With r2SCAN+rVV10, we obtain for monoclinic Ti2Ru3Ni2Al3(110) in C2/m, monoclinic (8.0 Å thick layer) a mean density of states in a window of roughly ±0.2 eV centred on EF of 0.500 states/eV per atom.
Calculations on a slab cut parallel to the (11-20) plane of Au2InSn (with a thickness of about 8 Å, orientation given in the ordered crystal's own axes) with MVS yield a mean density of states in a window of roughly ±0.2 eV centred on EF of 0.341 states/eV per atom.
With SOGGA, we obtain for tetragonal CaPb(110) in P4/mmm, tetragonal (15.1 Å thick layer) a mean density of states in a window of roughly ±0.2 eV centred on EF of 0.548 states/eV per atom.
With HSE06, we obtain for monoclinic Pt2GeSi2 in P21/m, monoclinic a mean density of states in a window of roughly ±0.2 eV centred on EF of 0.260 states/eV per atom.
Calculations on L12 Pd3Cu(111) (11.0 Å thick layer) with HISS yield a mean density of states in a window of roughly ±0.2 eV centred on EF of 0.513 states/eV per atom.
With r2SCAN, we obtain for the (110) surface of HfZr3Au2 in P4mm (6.9 Å film) a mean density of states in a window of roughly ±0.2 eV centred on EF of 1.431 states/eV per atom.
With MS-PBEl, we obtain for the (010) surface of Rb2WF4Cl2 in C2/m (12.3 Å film) a mean density of states in a window of roughly ±0.2 eV centred on EF of 1.144 states/eV per atom.
With r2SCAN, we obtain for quaternary Heusler MnRhCoSn(110) (6.4 Å thick layer) a mean density of states in a window of roughly ±0.2 eV centred on EF of 0.514 states/eV per atom, a spin polarisation in the vicinity of the Fermi level of 5.52 % and a maximum site-projected spin moment of 4.099 μ_B.
Calculations on the (10-10) surface of Be2Ru in P63/mmc (3.7 Å film) with MS-PBEl yield a mean density of states in a window of roughly ±0.2 eV centred on EF of 0.607 states/eV per atom.
Calculations on tetragonal MgY2Ag(110) in P4/mmm, tetragonal (10.4 Å thick layer) with r2SCAN yield a mean density of states in a window of roughly ±0.2 eV centred on EF of 0.992 states/eV per atom.
With TM, we obtain for LaNi2GeSb in P4/nmm a mean density of states in a window of roughly ±0.2 eV centred on EF of 0.480 states/eV per atom.
Calculations on Cu5Al2 in R-3m with r2SCAN+rVV10 yield a mean density of states in a window of roughly ±0.2 eV centred on EF of 0.266 states/eV per atom.
Calculations on a slab cut parallel to the (100) plane of YbCuSb2 (roughly 13 Å in thickness, outermost Yb sites occupied by Y) with MS-B86bl yield a mean density of states in a window of roughly ±0.2 eV centred on EF of 0.437 states/eV per atom.
With GAM, we obtain for tetragonal PrPd2Si2 in I4/mmm, tetragonal (remark: not the ground state) a mean density of states in a window of roughly ±0.2 eV centred on EF of 2.389 states/eV per atom, a spin polarisation in the vicinity of the Fermi level of 71.73 % and a maximum site-projected spin moment of 2.171 μ_B.
Calculations on hexagonal SrAu2In(10-10) in P63/mmc, hexagonal (8.3 Å thick layer) with PBEsol yield a mean density of states in a window of roughly ±0.2 eV centred on EF of 0.551 states/eV per atom.
Calculations on the (100) surface of Co2AgCu in I4/mmm (8.9 Å film) with PBEsol (remark: doubtful) yield a mean density of states in a window of roughly ±0.2 eV centred on EF of 1.137 states/eV per atom and a spin polarisation in the vicinity of the Fermi level of -75.54 %.
Calculations on monoclinic CuAu2Te4(001) in C2/m, monoclinic (12.1 Å thick layer) with HSE06 yield a mean density of states in a window of roughly ±0.2 eV centred on EF of 0.413 states/eV per atom.
With HSE06, we obtain for orthorhombic Mg2YIn3 in Cmmm, orthorhombic a mean density of states in a window of roughly ±0.2 eV centred on EF of 0.360 states/eV per atom.
With LDA, we obtain for tetragonal AuAg8(110) in I4/mmm, tetragonal (18.2 Å thick layer) a mean density of states in a window of roughly ±0.2 eV centred on EF of 0.264 states/eV per atom.
With r2SCAN, we obtain for a (001) film of Rh (about 9 Å thick, with Pt for the outermost Rh) a mean density of states in a window of roughly ±0.2 eV centred on EF of 1.460 states/eV per atom.
Calculations on a slab cut parallel to the (110) plane of RhNiCuGa (roughly 8 Å in thickness, outermost Cu sites occupied by Au) with vdW-DF3-opt1 (remark: doubtful) yield a mean density of states in a window of roughly ±0.2 eV centred on EF of 0.697 states/eV per atom.
With HSE06, we obtain for the (101) surface of TiNb2 in I4/mmm (12.4 Å film) a mean density of states in a window of roughly ±0.2 eV centred on EF of 0.893 states/eV per atom.
With r2SCAN-L, we obtain for monoclinic ZrTiMo2C4 in C2/m, monoclinic a mean density of states in a window of roughly ±0.2 eV centred on EF of 0.337 states/eV per atom.
Calculations on hexagonal tin arsenide(10-10) in P63/mmc, hexagonal (10.3 Å thick layer) with PBEsol (remark: doubtful) yield a mean density of states in a window of roughly ±0.2 eV centred on EF of 0.453 states/eV per atom.